Q: What does DFT (r2SCAN) give for MgTi3N (space group Pm-3m)?
A: The field gradient Vzz (Mg) is 0.00 ×10²¹ V/m², the field gradient Vzz (Ti) is -7.70 ×10²¹ V/m², the field gradient's asymmetry (Ti) is 0.00, the quadrupole coupling size (Ti) is 46.0 MHz, the highest NQR line (Ti) is 9.85 MHz and the field gradient Vzz (N) is 0.00 ×10²¹ V/m².

Q: What does DFT (r2SCAN) give for HfVAl (space group Imma)?
A: The mean spins within spheres (V) is 1.73 μB.

Task: estimate the DFT (r2SCAN) result for LiB (space group P63/mmc).
Answer: colour CIELAB (L*) 69, colour CIELAB (a*) 7, colour CIELAB (b*) 5 and colour CIELAB (C*) 9

Q: What does r²SCAN shifted to the HSE06 gap give for RbBiGeO4 (space group P21/m)?
A: The refractive index at 589 nm (along c) is 1.84, the refractive index at 589 nm (along b) is 1.85 and the refractive index at 589 nm (perpendicular to the bc plane) is 1.91.

Task: estimate the hybrid DFT (HSE06) result for KLaPuBr6 (space group P-31c).
Answer: calculated band gap 1.53 eV

Task: estimate the DFT (r2SCAN) result for VMnPtGa (space group F-43m).
Answer: site moments (V) -2.27 μB, site moments (Mn) 3.66 μB and site moments (Pt) 0.14 μB

Q: What does DFT (r2SCAN) give for Sr3In2Sn4 (space group C2/m)?
A: The bulk modulus is 38 GPa.

Q: What does DFT (r2SCAN) give for Sr2Au6ZnSi (space group R-3m)?
A: The reflectance (450 nm) is 53 %, the reflectance (550 nm) is 61 %, the reflectance (633 nm) is 64 % and the reflectance (650 nm) is 63 %.

Q: What does DFT (r2SCAN) give for the 193Ir Mössbauer spectrum of IrCuAg (space group P4/nmm)?
A: The isomer shift against Ir metal (Ir) is 0.09 mm/s.

Task: estimate the r²SCAN+rVV10 result for Cs2CdSnCl6 (space group Fm-3m).
Answer: mean Bader charge (Cs) 0.89 e, mean Bader charge (Cd) 1.21 e, mean Bader charge (Sn) 1.37 e and mean Bader charge (Cl) -0.73 e

Q: What does DFT (r2SCAN) give for TiFeCo2 (space group P4/mmm)?
A: The resistivity times mean free path along worst axis is 16.5 ×10⁻¹⁶ Ω m² and the spin polarisation of current is 55 %.

Task: estimate the DFT (r2SCAN) result for A15 V3Ge.
Answer: net magnetic moment 0.12 μB/atom